First-principles data

Compound  Symmetry  System  Theory  Remark  Result
isolated neutral Ni–Ba atom pair  -  lowest state found, E(AB) − E(A) − E(B)  scalar-relativistic CCSD(T)  not checked against measurements  E_int at R = 1 Å 150.2 eV; E_int at R = 1.1 Å 91.30 eV; E_int at R = 1.2 Å 56.16 eV; E_int at R = 1.3 Å 34.51 eV; E_int at R = 1.4 Å 20.82 eV; E_int at R = 1.5 Å 12.08 eV
rutile SnO2  P42/mnm  N on O's site, charge +3, spin 1, about C1 symmetry  r2SCAN on HSE06 geometries  such values missed their lab check; this charge is never the stable one; not corrected for spin contamination  spin-spin contribution to the zero-field splitting D 32731 MHz; unsigned ZFS E value (electron spin dipolar term only) 554 MHz
alpha-GeSe  Pnma  Ni on Ge's site  r2SCAN+rVV10 with HSE06 band edges  this method missed its lab check on levels  ZPL energy for electron capture by the 0 charge state 0.69 eV; reorganization energy for electron capture by the q = 0 defect 0.22 eV; mean energy of the phonons coupled to electron capture by a center of charge 0 17 meV; lower bound on the HR factor for electron capture at charge 0 12.7; classical ΔEb for nonradiative electron capture at charge 0 0.26 eV; photoluminescence linewidth at 300 K for recombination of a conduction-band electron with the defect in charge state 0 0.25 eV
pašavaite (Pd3Pb2Te2)  -  r2SCAN-optimized geometry with lattice parameters a < c < b  r2SCAN + Boltzmann transport with a constant relaxation time  this method missed its lab check on Hall coefficients for a constant mean free path  ordinary RH at 295 K (H ∥ a, low-field limit, negative if electron-like) 0.669 ×10⁻¹⁰ m³/C; normal Hall coefficient at 295 K (low field along b, negative for n-type conduction) -3.62 ×10⁻¹⁰ m³/C; weak-field ordinary Hall constant at 295 K for a c-axis field (positive if hole-like) -8.58 ×10⁻¹⁰ m³/C; directionally averaged low-field Hall coefficient R0 at T = 295 K -3.85 ×10⁻¹⁰ m³/C
amorphous 4:2:3 indium-gallium-zinc oxide  -  O atom (bonded to 4 In; 2.97 Å from the defect) at interstitial H (charge +1; as a hydroxyl; nearest metals Zn at 2.5 Å, In at 2.6 Å, Ga at 2.6 Å, In at 3.3 Å and Ga at 3.4 Å)  LAK on r2SCAN geometries  such values missed their lab check; a learned potential made the glass; includes a lasting rearrangement of the glass  C_Q (e²qQ/h) of ¹⁷O 2.33 MHz
low quartz (silicon(IV) oxide)  -  hydrogen-phosphorus pair (H_i–P_Si), charge -1, spin 1/2, about C1 symmetry, nucleus: Si with 4 O at 1.59 to 1.63 Å, 2.97 Å from the atom with the most spin  r2SCAN on HSE06 geometries  this charge is never the stable one; the isotropic part lacks core polarization  isotropic hyperfine interaction with the ²⁹Si nucleus -13.5 MHz; anisotropic ²⁹Si hyperfine constant b (A∥ = a + 2b) -1.62 MHz
alpha-aluminum(III) oxide  R-3c  hydrogen-fluorine pair (H_i–F_O), charge -2, atom: O with 3 Al at 1.80 to 1.85 Å and 1 F at 2.29 Å, 2.3 Å from the defect  HSE06 ΔSCF on r2SCAN geometries  such values missed their lab check  EB(O 1s) − EB(O 1s, perfect crystal) -1.65 eV
V_N near the SiO2/Si3N4 interface  -  z = 6.2 Å into a-Si3N4 (z = 0 at interface 2), bonding neighbors: 3 Si  TASK  one site in one model; the same calculation in HSE06 missed its lab check  effective electron correlation energy, U_eff, of the defect in charge state -1 0.15 eV; effective electron correlation energy, U_eff, of the defect in charge state -2 0.14 eV
Mo native oxide, modeled as a-MoO3 with 4.1 OH/nm²  -  reaction O-H* + MoCl5 → O-MoCl4* + HCl at a full inhibitor layer of aniline (bound by aniline + OH* → C6H6N* + H2O; 2.7 per nm²), surface cell area 1.46 nm², p = 10 Pa  transition-state theory on r2SCAN+rVV10  not checked against measurements; a higher saddle may lie on the way; a structure isn't fully relaxed; from a constrained structure, not a true saddle; one patch of a glass that a learned potential made; with estimated vibrations  common logarithm of the net per-site reaction rate in s⁻¹ at 250 °C, competition from other reactions ignored 3.8; common logarithm of the net per-site reaction rate in s⁻¹ at 400 °C, competition from other reactions ignored 3.0; common logarithm of the net per-site reaction rate in s⁻¹ at 550 °C, competition from other reactions ignored 2.4
the reaction Al(N(CH3)2)* → Al* + N(CH3)2* on Al/Ni-terminated NiAl(110)  -  -  harmonic transition-state theory on RPBE//rev-vdW-DF2  the saddle has no imaginary mode on a rigid slab  log10 k_fwd (s⁻¹) at 200 °C -5.3; log10 k_fwd (s⁻¹) at 300 °C -2.3; log10 k_fwd (s⁻¹) at 400 °C -0.1; log10(k_rev/s⁻¹) at 300 °C, per site at unit coverages 12.0
aqueous [Co(NH3)(H2O)5]²⁺  -  octahedral, quartet  B3LYP-D4/C-PCM with no outer waters  -  largest harmonic wavenumber 3829 cm^-1
MeSH adsorbed on bare Cu(111)  -  1.14 intact molecules per nm²  r2SCAN+rVV10  -  min. d(S–Cu), adsorbate S to surface Cu 2.31 Å; largest adsorption-induced change in S-C bond length 0.007 Å; largest adsorption-induced change in S-H bond length 0.006 Å; largest adsorption-induced change in C-H bond length 0.002 Å
zinc telluride (ZnTe)  F-43m  intrinsic stacking fault (ISF) on (111), n-type, carrier concentration 2×10²⁰ cm⁻³  HSE06 on r2SCAN geometries  not checked against measurements  planar fault energy 19.0 mJ/m²
CH2C(CH)C(CH2)CH2 adsorbed on Ru/Si-terminated CsCl-type RuSi(110)  -  -  optB88-vdW//rev-vdW-DF2  the same calculation in rev-vdW-DF2 missed its lab check  ΔE_form (ref. CH4(g) and H2(g)) 6.69 eV
aqueous cleavage of the Si-Si bond of Si(SiH3)(PH2)(OH)-SiH3 (a cluster model of silicon with phosphorus) by OH⁻  -  3 added explicit waters, c(etchant) = 1 mol/L, along the associative path  PBE0-D3(BJ)/SMD//B3LYP-D4  this method missed its lab check  ΔG‡(25 °C, largest rise from reactants or any earlier minimum) 65.5 kJ mol⁻¹; base-10 logarithm of the per-bond Eyring rate in s⁻¹ at 25 °C and an etchant concentration of 1 mol L⁻¹ 1.3
gaseous SiCl2(PMe3)  -  name: dichloro(trimethylphosphine)silicon  ωB97M-V//ωB97X-D3(BJ)  -  weight of Si-centered 3p orbitals in the relaxed anion's excess-electron orbital 77 %; weight of Cl-centered 3p orbitals in the relaxed anion's excess-electron orbital 10 %; share of the attached electron's orbital in the relaxed anion not accounted for by the isolated atoms' occupied shells 4 %; r_rms (added-electron orbital, anion at its optimized geometry) 2.0 Å